- the gas-phase reaction InH3 → InH + H2: r2SCAN-D4//PBE0-D3(BJ) (remark: not checked against measurements) reaction enthalpy at 298 K 19.2 kJ mol⁻¹
- amorphous Si3N4, reaction Si-N + H2 → Si-H + H-N of one molecule with one Si-N bond, at one 1.74 Å bond picked as typical, with the attacked Si bonded to 4 N, and the leaving N to 3 Si at angles of 109° and 130° to the bond: rev-vdW-DF2 on r2SCAN+rVV10 geometries (remark: barely checked against measurements; a learned potential made the glass; probably about 0.2 eV too low, to judge by coupled cluster on molecules; the attacked bond doesn't fully break) barrier height ΔE‡ relative to the infinitely separated molecule and glass 2.15 eV, barrier height from the molecule's lowest-energy configuration adjacent to the bond 1.45 eV
- N₂H₄(ads) on clean W(110), intact molecule, surface coverage 0.88 nm^-2: rev-vdW-DF2 shortest adsorbate–surface N–W distance 2.28 Å
- Cu on Mo's site in free-standing monolayer 2H-MoS2: HSE06 (remark: the spin is unsure; such sites, shapes and spins missed their lab check) μ_spin, net, at charge +1 2 μ_B
- the reaction CH2CNH* → CH2CN* + H* on Si-terminated CoSi2(111): rev-vdW-DF2 (remark: this method missed its lab check) activation energy (E_a) relative to the adsorbed reactant state 1.43 eV, energy of the activated complex relative to the reactant in the gas phase -0.79 eV
- gaseous Ga(PH3), name: (phosphine)gallium: ωB97M-V//ωB97X-D3(BJ) contribution of gallium 4p atomic orbitals to the molecular orbital holding the excess electron in the relaxed anion 83 %, contribution of hydrogen 1s atomic orbitals to the molecular orbital holding the excess electron in the relaxed anion 8 %, contribution of phosphorus 3p atomic orbitals to the molecular orbital holding the excess electron in the relaxed anion 6 %, root-mean-square radius of the excess electron's orbital at the optimized anion geometry 2.5 Å
- Pca2_1 ZrO₂ (101) slab in vacuum (8 cation layers), polar axis ∥ c, biaxial strain ε = +3%, 1 × (OH⁻ on the +P face, H⁺ on the −P face) added per 39 Å² surface cell: r2SCAN+rVV10 (remark: not checked against measurements; sensitive to the arrangement of H; the k-mesh can miss a band edge) bulk-based EA of the positively polarized surface 3.17 eV, electron affinity E_vac − E_C (bulk E_C, surface with negative bound polarization charge) 1.61 eV
- C₂H₄ on the (321) surface of molybdenum: rev-vdW-DF2 vibrational zero-point energy change accompanying adsorption -0.04 eV, Bader net charge Q_ads -0.92 e, work-function difference between the surface with and without the adsorbate, one adsorbate per 1.11 nm² -0.24 eV, highest harmonic vibrational frequency of the adsorbate 2683 cm⁻¹
- amorphous In-Ga-Zn oxide (In:Ga:Zn = 2:1:1), In atom (bonded to 5 O; 3.96 Å from the defect) at an O vacancy holding one H (charge +1; as H on metal; the missing O was bonded to 1 In, 1 Ga and 1 Zn; nearest metals Ga at 1.8 Å, In at 2.3 Å, Zn at 2.6 Å, Ga at 3.3 Å and Zn at 3.5 Å): r²SCAN (remark: not checked against measurements; a learned potential made the glass; without the cell's charged background, about 0.2 eV higher per unit of positive charge; with the core hole its sign may differ) initial-state chemical shift of the In 1s binding energy from its mean in the defect-free film 0.07 eV, ΔE_B(In 1s, initial state) with respect to the same site in the defect-free cell 0.07 eV
- Ag in place of one Co atom in the top plane of the ferromagnetic Co(0001) surface: r2SCAN+rVV10 on rescaled rev-vdW-DF2 geometries (remark: the same calculation in rev-vdW-DF2 missed its lab check on pure metals) formation energy of substitutional Ag on the Co site, referenced to solid Ag and ferromagnetic solid Co 0.48 eV, energy change on moving the impurity to this site from an equivalent site 4.0 Å below the surface -1.25 eV
- missing O atom near the interface of amorphous HfO₂ with amorphous In₃GaZn₂O₈, 0.8 Å into the amorphous HfO2 from interface 1, total charge +2, reaction: H in the O vacancy + H on a nearby anion → the vacancy + H2: r²SCAN (remark: one path at one site in one model; the reactants have a lower arrangement; only H's modes are counted, with one too many at the saddle; not checked against measurements) forward-barrier shift from zero-point motion with hydrogen 0.010 eV, zero-point energy of the transition state minus that of the reactant state, with deuterium 0.007 eV, zero-point vibrational energy correction to the reverse activation barrier, ordinary hydrogen (¹H) 0.034 eV, zero-point correction to the reverse barrier with deuterium 0.024 eV, ΔZPE of reaction for H -0.024 eV, ΔE_ZPE (reaction, D) -0.017 eV
- Si(111)(2×2) + 10.4 H/nm², adsorbed on the bare adatom–rest-atom surface, reaction H(g) → H(surface), surface unit cell of 1.53 nm²: HSE06//r2SCAN+rVV10 (remark: r2SCAN+rVV10 missed its lab check on metals; a rebuilt layer, which a real surface needn't reach) mean energy of reaction for building up this coverage from zero -3.08 eV
- B2 ReTi: HSE06 (remark: not checked against measurements) total Fermi surface area, summed over both spins 48.7 Å⁻², mean Fermi velocity v_F 8.41 ×10⁵ m/s, electronic density of states at the Fermi energy, N(E_F) 0.655 states/(eV atom)
- amorphous indium gallium oxide with an atomic In:Ga ratio of 3:1, O vacancy holding one H (charge 0; as H on metal; the missing O was bonded to 2 In and 2 Ga; nearest metals Ga at 2.0 Å, In at 2.3 Å, Ga at 2.4 Å, In at 2.4 Å and Ga at 3.4 Å): LAK on r2SCAN geometries (remark: not checked against measurements; a learned potential made the glass; it may ionize in a larger cell; this form is never the stable one in HSE06) overall ESR hyperfine broadening from In, Ga and H nuclei (standard deviation σ) 418.5 mT, second-moment width √M_2 of the full In, Ga and H ESR hyperfine envelope omitting the nucleus with the largest share of M_2 128.0 mT, unpaired-spin participation ratio relative to the cell size (about 180 atoms) 0.036
- the gas-phase ion-pair formation e⁻ + WO2Br → WOBr⁺ + O⁻ + e⁻: r2SCAN-D4//ωB97X-D3(BJ) (remark: not checked against measurements) thermodynamic energy threshold E_thr at 0 K 14.17 eV
- gaseous VS, name: vanadium monosulfide: ωB97X-D3(BJ) V Hirshfeld charge 0.38 e, S Hirshfeld charge -0.38 e, net Hirshfeld spin population at the V site 3.26, net Hirshfeld spin population at the S site -0.26
- Ru₂YGe₂ (#139), cell and coordinates from the r²SCAN meta-GGA: GGA-PBEsol (ρ₀λ)_a, constant mean free path 18.1 ×10⁻¹⁶ Ω m², product of bulk resistivity and electron mean free path for current along c, with constant mean free path 9.68 ×10⁻¹⁶ Ω m², ρλ product (constant mean free path, from the direction-averaged conductivity) 14.0 ×10⁻¹⁶ Ω m²
- O solute at the (10-11)[1-210] symmetrical tilt grain boundary in hcp Ti, 0.78 nm² per solute atom: GGA-PBEsol (remark: only its sign in r2SCAN was checked against measurements; the host has moments that may be an artifact) ΔW_sep per solute atom (Rice-Wang), as-cleaved solute site, negative for embrittlement -0.25 eV
- polar orthorhombic HfO₂ (space group 29) with cation-site Pb at 3.12% and compensating O vacancies on 1.56% of the O sublattice, stress-free, single Hf₃₁PbO₆₃ special quasirandom structure, lowest-barrier path found without constraints for polarization reversal in 32 formula units: GGA-PBEsol (remark: not checked against measurements) switching barrier E_b 56.0 meV per formula unit
- bare Cu(100), recoil ejection of Cu from the surface, kick along the outward normal to the Cu atom, which has 8 Cu-Cu bonds to the surface and is outermost, 1.01 nm² cell at 0 K: r²SCAN mean length of its Cu-Cu bonds to the surface (before the kick) 2.50 Å, net atomic charge from Bader analysis of the Cu atom about to be kicked -0.02 e, mean Bader charge on the bonded Cu neighbors before the kick 0.00 e
- cubic indium sesquioxide, Zn at the In position (Zn_In), charge 0, spin 1/2, on the In site with 6 O at a mean 2.19 Å, about C2 symmetry, nucleus: In with 6 O at 2.17 to 2.22 Å, 4.69 Å from the atom with the most spin, mean of 2 alike: HSE06 (remark: a lower, rearranged state exists; the isotropic part lacks core polarization) A_iso(¹¹⁵In) -10.8 MHz, ¹¹⁵In dipolar hyperfine coupling T (A∥ = A_iso + 2T) 0.23 MHz
- zinc blende aluminium phosphide (#216), Sb at the Al position (Sb_Al), neutral charge state: r²SCAN off-center displacement of Sb 0.00 Å
- initially unpassivated NiAl(110) with fluorine adsorbed to an areal density of 4.3 atoms/nm², reaction HF(g) → F(surface) + 1/2 H2(g), surface unit cell of 0.92 nm²: RPBE//r2SCAN+rVV10 (remark: r2SCAN+rVV10 missed its lab check; a rebuilt layer, which a real surface needn't reach) mean energy of reaction for building up this coverage from zero -0.90 eV
- gas-phase reaction CH3NCCH2 → CH2CN + CH3: CCSD(T)//PBE0-D3(BJ) reaction enthalpy at 298 K 213.6 kJ mol⁻¹
- low-density amorphous InGaZnO₄ (5.53 g/cm³), O atom (bonded to 3 Ga; 3.06 Å from the defect) at an O vacancy (charge 0; the missing O was bonded to 1 In, 1 Ga and 2 Zn; nearest metals In at 1.9 Å, Zn at 2.0 Å, Zn at 2.2 Å, Ga at 2.3 Å and Zn at 3.6 Å): HSE06 on r2SCAN geometries (remark: such values missed their lab check; a learned potential made the glass) C_Q(¹⁷O) 5.53 MHz
- missing O atom near the interface of amorphous HfO₂ with amorphous Al₂O₃, 0.9 Å into the amorphous HfO2 from interface 1, total charge +2, reaction: H in the O vacancy + H on a nearby anion → the vacancy + H2: HSE06 (remark: one path at one site in one model; may include a change elsewhere in the stack; not checked against measurements) forward energy barrier 1.26 eV
- Nb₄SrO₆ (#123): r²SCAN cell parameter a 4.172 Å, lattice constant c 16.236 Å
- MoO₂F₂···HCOOH precursor complex on the gas-phase protolysis pathway to MoO₂(HCOO)F + HF, singlet state: ωB97X-D3(BJ) r(H–F) for the bond made in the reaction 4.01 Å, Mayer bond index of the H-F bond that the reaction creates 0.00
- bare NiO(100) surface, reaction Ni* + Ga(CH3)3(g) → [1 Ga in Ni's place, with 1 CH3 adsorbed]* + Ni(CH3)2(g) at a top Ni atom (originally bonded to 5 O), surface unit cell of 1.38 nm²: ωB97M-V//r2SCAN+rVV10 (remark: not checked against measurements; another spin state is close in energy) reaction energy of the conversion 1.52 eV
- initially pristine TiN (100), with 2.8 N per nm² replaced by O, removal of one surface atom as Ti(g), surface unit cell of 0.71 nm²: RPBE//r2SCAN+rVV10 (remark: not checked against measurements; an upper bound) energy required for removal at the least strongly held site found, any ligands being taken from the surface 6.84 eV
- gaseous NMe2Pr, name: N,N-dimethylpropylamine: binary-encounter-Bethe (BEB) theory on Hartree-Fock orbitals with an ωB97M-V threshold (remark: not checked against measurements) total electron impact ionisation cross-section at 70 eV 15.9 Å², total electron impact ionisation cross-section at 100 eV 15.6 Å², total electron impact ionisation cross-section at 200 eV 12.4 Å², total electron impact ionisation cross-section at 500 eV 7.26 Å², total electron impact ionisation cross-section at 1000 eV 4.40 Å²
- SiH₂Cl₂ on hydroxylated wurtzite ZnO (10-10) with 3.0 on-top OH, 3.0 bridging OH and 3.0 co-adsorbed H₂O molecules per nm², intact molecule, surface coverage 0.75 nm^-2: r2SCAN+rVV10 (remark: not checked against measurements; at best metastable, as a reacted form is lower in r2SCAN+rVV10) adsorption energy, defined as E(adsorbate/surface) − E(surface) − E(free adsorbate) -1.10 eV